First-principles data

Task: estimate the DFT (r2SCAN) result for the (100) facet of tetragonal Hf4TiN5 (I4/m) (t_film = 3.5 Å).
Answer: surface energy 2.04 J/m²

Task: estimate the hybrid DFT (HSE06) result for the (001) facet of orthorhombic La3FeC3 (Cmcm) (t_film = 8.2 Å) (remark: doubtful: it includes the strain energy of another functional's geometry).
Answer: surface energy 0.92 J/m²

Task: estimate the PET-OMat-S (machine-learned potential) result for the (100) facet of tetragonal GdPt2Ge2 (P4/nmm) (t_film = 6.4 Å).
Answer: surface energy 1.59 J/m²

Q: What does MS1 give for the (001) facet of cubic TiAl12 (Im-3) (t_film = 11.4 Å) (remark: doubtful: it includes the strain energy of another functional's geometry)?
A: The surface energy is 1.01 J/m².

Task: estimate the DFT (PBEsol) result for the (001) facet of monoclinic Ti2TaW2Mo4 (C2/m) (t_film = 13.4 Å).
Answer: surface energy 2.80 J/m²

Task: estimate the SOGGA result for the (100) surface of BeZnGe2As4 (I-4) (11.0 Å film) (remark: doubtful: it includes the strain energy of another functional's geometry).
Answer: surface energy 1.02 J/m²

Task: estimate the DFT (r2SCAN) result for the (100) facet of orthorhombic Pd3Ag4 (Immm) (t_film = 4.2 Å).
Answer: surface energy 1.40 J/m²

Task: estimate the WC result for the (11-20) facet of trigonal Rh3NiAl6 (P3m1) (t_film = 6.2 Å) (remark: doubtful: it includes the strain energy of another functional's geometry).
Answer: surface energy 1.83 J/m²

Task: estimate the DFT (PBEsol) result for the (110) facet of tetragonal TiMoN (I4_1md) (t_film = 4.4 Å).
Answer: surface energy 2.98 J/m²

Task: estimate the SevenNet-0 (machine-learned potential) result for the (110) facet of tetragonal MnFe2PdNi2 (P4/mmm) (t_film = 5.5 Å).
Answer: surface energy 1.59 J/m²

Q: What does SCAN+rVV10 give for the (0001) surface of Sc2Te3 (R-3c) (9.9 Å film) (remark: doubtful: it includes the strain energy of another functional's geometry)?
A: The surface energy is 0.14 J/m².

Q: What does mBEEF give for the (110) surface of MgNi2Al (P4/mmm) (8.1 Å film) (remark: doubtful: it includes the strain energy of another functional's geometry)?
A: The surface energy is 1.60 J/m².

Task: estimate the DFT (PBEsol) result for the (101) facet of tetragonal Mg4AlSn (P4/mmm) (t_film = 3.9 Å).
Answer: surface energy 0.61 J/m²

Q: What does HSE12 give for the (001) facet of tetragonal PdTeI (P4_2/mmc) (t_film = 8.4 Å) (remark: doubtful: it includes the strain energy of another functional's geometry)?
A: The surface energy is 0.16 J/m².

Task: estimate the hybrid DFT (HSE06) result for the (11-20) facet of rhombohedral Hf2PtNiSi2 (R3m) (t_film = 8.3 Å) (remark: doubtful: it includes the strain energy of another functional's geometry).
Answer: surface energy 2.36 J/m²

Q: What does HISS give for the (110) surface of TiRu5Al4 (P4/mmm) (6.4 Å film) (remark: doubtful: it includes the strain energy of another functional's geometry)?
A: The surface energy is 2.69 J/m².